{"compound": "tetragonal In2Sc4C", "space_group": "I4/mmm, #139", "method": "MACE-MPA-0 (machine-learned potential)", "cell volume per atom [Å3/atom]": 22}
{"compound": "trigonal AlGa4InSb6", "space_group": "P3m1, #156", "method": "SOGGA", "bulk modulus K [GPa]": 51}